Simulation summary

According to PBEsol on HSE06 geometries, interstitial W in 4H-SiC (space group P63mc) (4H polytype, charge +3, spin 1/2, about Cs symmetry) has a net unpaired spin on all carbon atoms combined of 0.46 electrons, a net unpaired spin on all silicon atoms combined of 0.20 electrons and a net unpaired spin on all tungsten atoms combined of 0.34 electrons.